DFT results

PBE predicts that HfTa2Ir3Ge3 (Imm2) has a magnetic moment of 0.00 μ_B/atom.

r2SCAN gives Ca3EuN2H2 (R-3m) (remark: the magnetic order is undecided) a magnetic moment of 0.87 μ_B/atom.

r2SCAN gives KZnMoF6 (P4/nmm) a magnetic moment of 0.00 μ_B/atom.

r2SCAN+rVV10 predicts that CdSb2 (I4122) has a magnetic moment of 0.00 μ_B/atom.

HSE06 predicts that Ti2O3(SO4) (Pna21) has a magnetic moment of 0.00 μ_B/atom.

HSE06 gives Rb2HgF4 (Amm2) a magnetic moment of 0.00 μ_B/atom.

PBE predicts that caesium pertechnetate (I41/a) has a magnetic moment of 0.00 μ_B/atom.

PBE predicts that Ag2LaO4 (I41/a) has a magnetic moment of 0.10 μ_B/atom.

r2SCAN+U gives LiCrF4 (P21/c) a magnetic moment of 0.00 μ_B/atom.

r2SCAN predicts that Ti3SnC (Pm-3m) has a magnetic moment of 0.00 μ_B/atom.

r2SCAN gives silver indium ditelluride (Fm-3m) a magnetic moment of 0.00 μ_B/atom.

r2SCAN predicts that CrVO4-type gallium(III) phosphate (Cmcm) has a magnetic moment of 0.00 μ_B/atom.

r2SCAN+U gives Ba7Fe2O10 (I4/mmm) a magnetic moment of 0.00 μ_B/atom.

r2SCAN gives La2Ni3Th2O10 (I4/mmm) a magnetic moment of 0.00 μ_B/atom.

r2SCAN gives RbPtTe (P63/mmc) a magnetic moment of 0.00 μ_B/atom.

r2SCAN+D4 predicts that SbBO3 (Cc) has a magnetic moment of 0.00 μ_B/atom.

r2SCAN predicts that YMnCo4 (P-6m2) has a magnetic moment of 1.59 μ_B/atom.

rev-vdW-DF2 predicts that CsGeBr2Cl (Cm) has a magnetic moment of 0.00 μ_B/atom.

r2SCAN gives KBeH3 (Pnma) a magnetic moment of 0.00 μ_B/atom.

r2SCAN+rVV10 predicts that LiSbO2 (C2/c) has a magnetic moment of 0.00 μ_B/atom.

r2SCAN+rVV10 gives Ba2AgAlS4 (P-1) a magnetic moment of 0.00 μ_B/atom.

r2SCAN predicts that B20 cobalt monosilicide (P213) has a magnetic moment of 0.00 μ_B/atom.

r2SCAN+rVV10 gives CsMnFeTe3 (Imm2) a magnetic moment of 0.00 μ_B/atom.

r2SCAN+rVV10 predicts that MgRuH8 (I-4) has a magnetic moment of 0.00 μ_B/atom.

r2SCAN predicts that Ba2SrTaO6 (I4/m) has a magnetic moment of 0.10 μ_B/atom.

PBE predicts that LaMgIr2Si (P4/nmm) has a magnetic moment of 0.00 μ_B/atom.

r2SCAN+U+rVV10 predicts that PbMnI4 (P2/m) has a magnetic moment of 0.00 μ_B/atom.

r2SCAN gives RhIrTe4 (Pmn21) a magnetic moment of 0.00 μ_B/atom.

r2SCAN predicts that Nb2Os (I4/mmm) has a magnetic moment of 0.00 μ_B/atom.

r2SCAN gives LiCu (P4/nmm) a magnetic moment of 0.00 μ_B/atom.

r2SCAN gives Li5BiO4 (P21/m) a magnetic moment of 0.00 μ_B/atom.

r2SCAN gives LuCrB4 (Cmmm) a magnetic moment of 0.00 μ_B/atom.